First-principles data

## zirconium tungsten molybdenum sulfide (ZrWMo2S8) [P-6m2, hexagonal], As replacing S (site 1 of 4), 1/24 substitution
GFN1-xTB (tight binding) results
remark: doubtful: the cells may differ in a second way, such as a distortion that only some of them made, so their differences needn't come from the stated change
density of states N(E) averaged over approximately EF ± 0.4 eV: 0.269 states/eV per atom

## Sc8AgGa2 [C2/m]
DFT-PBEsol results
density of states N(E) averaged over approximately EF ± 0.4 eV: 1.267 states/eV per atom
G_VRH: 17.81 GPa
Hill-averaged Young's modulus: 49.08 GPa
νH: 0.378
longitudinal sound velocity vl (polycrystalline): 4.590 km/s
vt (polycrystal): 2.032 km/s

## C14 TiCr2 [P63/mmc], Pt substituting for Cr (6-fold site), 1 in 24
r²SCAN+rVV10 results
density of states N(E) averaged over approximately EF ± 0.4 eV: 0.714 states/eV per atom

## Pd-Cu compound PdCu2 [I4/mmm, tetragonal], neutral Cu vacancy defect, cell size N_atoms = 27
DFT-PBEsol results
density of states N(E) averaged over approximately EF ± 0.4 eV: 0.399 states/eV per atom

## LaRh2B2N [I4/mmm, tetragonal], S replacing N, 1/5 substitution
DFT-PBEsol results
density of states N(E) averaged over approximately EF ± 0.4 eV: 0.190 states/eV per atom

## Laves phase RbBi2
LAK results
remark: doubtful: the k-mesh, or the interpolation on it, may be too coarse
density of states N(E) averaged over approximately EF ± 0.4 eV: 0.324 states/eV per atom

## V-Ir-Al compound V6IrAl [Pm-3, cubic], neutral H at an interstitial site, cell size N_atoms = 32
DFT (r2SCAN) results
density of states N(E) averaged over approximately EF ± 0.4 eV: 0.862 states/eV per atom

## hafnium titanium nitride (Hf5TiN6) [P-6m2, hexagonal], neutral Ti vacancy defect, cell size N_atoms = 48
mBEEF results
density of states N(E) averaged over approximately EF ± 0.4 eV: 0.253 states/eV per atom

## indium aluminum telluride (InAlTe3) [R3m, rhombohedral], Ga replacing Al, 1/7 substitution
r²SCAN+SOC results
density of states N(E) averaged over approximately EF ± 0.4 eV: 0.078 states/eV per atom

## Hf-Rh-Pt-Zn compound HfRhPtZn [I-4m2, tetragonal], neutral Pt vacancy defect, cell size N_atoms = 32
DFT-PBEsol results
density of states N(E) averaged over approximately EF ± 0.4 eV: 0.354 states/eV per atom

## Mn2AlZn [P4/mmm]
DFT (LDA) results
density of states N(E) averaged over approximately EF ± 0.4 eV: 0.756 states/eV per atom
spin polarization P close to the Fermi level: -56.20 %
largest on-site spin moment: 2.145 Bohr magnetons
E_MAE (easy axis > 0): -0.038 meV per atom
Ku: -0.492 MJ/m³
orbital moment m_orb of the most strongly magnetic element: 0.041 Bohr magnetons

## hafnium tantalum selenide (HfTaSe4) [P-3m1, trigonal], neutral Ta vacancy defect, cell size N_atoms = 36
rev-vdW-DF2 results
density of states N(E) averaged over approximately EF ± 0.4 eV: 0.376 states/eV per atom

## Ta-Ni compound Ta5Ni [Cmmm, orthorhombic]
DFT (r2SCAN) results
density of states N(E) averaged over approximately EF ± 0.4 eV: 1.015 states/eV per atom

## hafnium titanium silicide (HfTi3Si4) [Pmc21, orthorhombic]
MGGAC results
density of states N(E) averaged over approximately EF ± 0.4 eV: 0.339 states/eV per atom

## Mn3SiC [I4/mcm, tetragonal]
hybrid DFT (HSE06) results
density of states N(E) averaged over approximately EF ± 0.4 eV: 0.441 states/eV per atom
spin polarization P close to the Fermi level: -18.77 %
largest on-site spin moment: 3.550 Bohr magnetons

## molybdenum chromium ruthenium nitride (Mo2CrRuN4) [P3m1, trigonal], neutral Cr on the Mo site (site 2 of 2), cell size N_atoms = 32
hybrid DFT (HSE06) results
density of states N(E) averaged over approximately EF ± 0.4 eV: 0.437 states/eV per atom